## low-temperature orthorhombic NaCN (Pmmn)
MACE-MPA-0 (machine-learned potential) results
ΔE<sub>f</sub>: -0.26 eV per atom
experiment: NaCN (Fm-3m): formation enthalpy = -87.5 kJ/mol (298 K)

## MgZnSi2SbP3 (P1)
HISS results
remark: doubtful: it includes the strain energy of another functional's geometry
formation energy referenced to the I-4 phases of MgZnSi<sub>2</sub>P<sub>4</sub> and MgZnSi<sub>2</sub>Sb<sub>4</sub>: 40.92 meV atom⁻¹

## tetragonal Ti<sub>3</sub>W<sub>5</sub> (I-4m2)
PET-OMAD-S (machine-learned potential) results
single-crystal elastic constant C44: 59.84 GPa
Voigt-Reuss-Hill Poisson ratio ν<sub>VRH</sub>: 0.370
polycrystalline longitudinal sound velocity: 4.534 km s⁻¹
v<sub>t</sub> (polycrystal): 2.061 km s⁻¹
elastic Debye temperature θ<sub>D</sub>: 276.8 K

## orthorhombic Sc<sub>2</sub>ZrN<sub>3</sub> (Immm)
HSE06 hybrid DFT results
calculated band gap: 0.00 eV